Computed values

At the HSEsol level, indium bismuth telluride (In2BiTe) [R-3m] shows a density of states N(E) averaged over approximately EF ± 0.2 eV of 0.310 states/eV per atom and a mean carrier speed at the Fermi energy of 11.12 10⁵ m/s. At the DFT (PBEsol) level, B2 InTe shows a density of states N(E) averaged over approximately EF ± 0.2 eV of 0.659 states/eV per atom and a mean carrier speed at the Fermi energy of 7.728 10⁵ m/s. At the PBEsol+SOC level, the Fe-Ni compound FeNi3 [I4/mmm] (lattice fixed to that of FePd3) shows a density of states N(E) averaged over approximately EF ± 0.2 eV of 1.275 states/eV per atom, a maximum spin magnetic moment on a single atom of 3.084 Bohr magnetons and a highest atom-resolved orbital moment mL in absolute value of 0.077 Bohr magnetons. As measured, unstrained FeNi3 (Cu3Au type (L1_2), Pm-3m) has an ordered moment of 2.97 μB (for Fe, 298 K, neutron diffraction and magnetization). According to hybrid DFT (HSE06), rhombohedral BiAlO3 [R3c] (-0.5% biaxial strain parallel to (11-20)) has a theoretical minimum direct band gap of 4.140 eV. According to WC, the Fe-Pt-Pd compound Fe4PtPd [F-43m] (up-up-down-down spin configuration) has a density of states N(E) averaged over approximately EF ± 0.2 eV of 1.108 states/eV per atom, a maximum spin magnetic moment on a single atom of 2.132 Bohr magnetons and an energy difference E − E(ferromagnetic start) of 194.5 meV per Fe atom. According to r²SCAN+D3(BJ), C3H5N3O8 [Cmc21] (at 4 GPa) has a d_max from C to its first coordination shell of 1.083 angstrom and a relative volume change of -13.91 %. According to HSE06+D3(BJ), C10H6As4O4 [Fmmm] has a formation energy of -0.06 eV atom⁻¹. According to hybrid DFT (HSE06), PbSrSc4O8 [P-31m] (on the lattice of BaSrSc4O8) has a theoretical band-gap energy of 4.38 eV. According to PBEsol+DMFT, the Mn-Co-Pt compound MnCo2Pt9 [P4/mmm] has a largest screened d-shell local moment in the paramagnetic phase of 4.034 Bohr magnetons and a largest instantaneous d-shell magnetic moment of 4.134 Bohr magnetons. At the DFT-LDA level, beryllium cadmium mercury sulfide (BeCdHgS3) [P3m1] shows a mean atomic volume of 20.6 Å³/atom. At the DFT (PBEsol) level, the Cr-Ga compound CrGa [P4/nmm] shows a formation energy of 0.00 eV atom⁻¹. At the rev-vdW-DF2 level, Br3 F3 Ti2 [Amm2] shows a theoretical density of 3.548 g cm⁻³, a mean nearest-neighbor separation of 2.210 angstrom, a length of lattice vector a of 5.379 angstrom, a unit-cell edge length b of 10.26 angstrom, a lattice parameter c of 6.658 angstrom and an average of the 2 shortest interatomic distances from the F site of 2.023 angstrom. At the MACE-MPA-0+D3(BJ) (machine-learned potential) level, Li3 O4 Sb1 [C2/m] shows a G_VRH of 47.35 GPa, an E_VRH of 123.7 GPa, a Hill-averaged Poisson ratio of 0.306, a longitudinal wave velocity of the polycrystalline aggregate of 6.085 km s⁻¹, a vt (polycrystal) of 3.214 km s⁻¹ and a θD from elastic constants of 507.7 K. According to DFT (PBEsol), the Zr-Ta-Mn compound Zr2TaMn3 [P4/mmm] (lattice fixed to that of Ti2TaMn3) has a density of states N(E) averaged over approximately EF ± 0.2 eV of 0.867 states/eV per atom. At the PET-OMat-S (machine-learned potential) level, the La-Sc-Ag compound La2ScAg [I4/mmm] (remark: without LO-TO splitting) shows a highest Γ-point phonon frequency of 145 cm^-1. At the hybrid DFT (HSE06) level, Ge7C [Pmm2] (+1% biaxial strain in the (010) plane) shows a density of states N(E) averaged over approximately EF ± 0.2 eV of 0.017 states/eV per atom. At the DFT (r2SCAN) level, hafnium nickel boride (Hf2Ni6B) [Fm-3m] shows a theoretical density of 11.07 g cm⁻³, a mean nearest-neighbor separation of 2.130 angstrom, a length of lattice vector a of 7.560 angstrom and a mean first-shell distance ⟨R⟩ for the Ni site of 1.974 angstrom. At the DFT (r2SCAN) level, TaV3Co4Ge4 [P-1] shows a mean atomic volume of 12.9 Å³/atom. At the N12-SX level, Sc5CuSe6S2 [R3m] shows a theoretical band-gap energy of 1.89 eV. According to DFT (PBEsol), ordered Sr0.5Ca0.5Ge2O5 [P1] has a mean atomic volume of 11.7 Å³/atom. At the DFT (PBEsol) level, ordered Mg0.5Hg0.5S0.25Se0.75 [R3m] shows a theoretical band-gap energy of 0.00 eV. According to WC, ordered TaSb0.5As0.25P0.25 [P-3m1] has a density of states N(E) averaged over approximately EF ± 0.2 eV of 0.558 states/eV per atom. According to DFT (r2SCAN), the Mg-Pt-Ni-Pd compound MgPt4Ni2Pd2 [Imm2] has a formation energy of -0.24 eV atom⁻¹. At the hybrid DFT (HSE06) level, lanthanum molybdenum oxide (LaMoO4) [I41/amd] shows a net magnetic moment μ of 0.17 μB/atom.